Computed values

Compound & System & Method & Remark & Conduction band minimum minus the (+1/-1) transition level from the lowest formation energy over sites in each charge state (only the hydride included for -1) [eV] & Trap depth below E$_{C}$ of the (+1/-1) level, with the energetically preferred site taken for each charge [eV] \\
\hline
a-InGaZnO$_{4}$ (cooled at 3 K/ps) with interstitial H & model 8 (168 atoms/cell) & HISS & a learned potential made the glass; not checked against measurements & -0.43 & -0.43 \\